When a (100)-oriented surface of In2S3 (space group P21/m) (12.4 Å thick) is calculated with WC (remark: doubtful: it includes the strain energy of another functional's geometry), the surface energy σ is 0.39 J/m².
We ran SCAN+rVV10 on ThSi2-type YSi2 (space group I41/amd) and found that its near-Fermi-level density of states (DOS, window half-width ≈ 0.4 eV) is 0.432 states/eV per atom.